Simulation summary

r2SCAN gives an K atom inserted into amorphous Ni50Ta50 (relaxed from the largest voids, mean over sites) (remark: a learned potential made the glass) a net Bader charge on K at the saddle point of the lowest-barrier jump of 0.45 e, a Bader volume of K at the saddle point of the lowest-barrier hop of 13.1 Å³, an on-site magnetic moment of potassium at the saddle point of the lowest-activation-energy hop of 0 Bohr magnetons and a distance from K to its nearest atom at the easiest hop's saddle of 2.45 Å.

r2SCAN gives K on Ta's site in amorphous Ta39Al14N47 (mean over sites) (remark: a learned potential made the glass) a Bader charge of K of 0.64 e, a Bader atomic volume of K of 14.1 Å³, a μ(K) of 0 Bohr magnetons and a shortest K–X distance (X = any atom) of 2.39 Å.

r2SCAN gives vacancy-mediated K diffusion in dimolybdenum carbide (Pbcn, no. 60) (on Mo's site, paired with a vacancy of Mo, axes a < c < b) a Bader charge on K in the most stable configuration of 0.62 e, a K magnetic moment in the lowest-energy configuration of 0 Bohr magnetons, a relaxation volume in the lowest-energy state of 1.6 Å³, a shortest K–C interatomic distance in the most stable configuration of 2.63 Å and a shortest K–Mo interatomic distance in the most stable configuration of 2.73 Å.

r2SCAN predicts that K incorporated on the Pd sublattice (KPd) in palladium silicide (P-62m, no. 189) (the lowest of the inequivalent sites) has a Bader charge on K of 0.66 e, a K magnetic moment of 0 Bohr magnetons, a V_rel of 19.0 Å³, a d_min(K-Pd) of 2.80 Å and a d_min(K-Si) of 3.04 Å.

r2SCAN gives K incorporated on the Si sublattice (KSi) in ruthenium monosilicide (Pm-3m, no. 221) a Bader charge on K of 0.47 e, a K magnetic moment of 0 Bohr magnetons, a V_rel of 8.9 Å³, a d_min(K-Ru) of 2.68 Å and a d_min(K-Si) of 2.94 Å.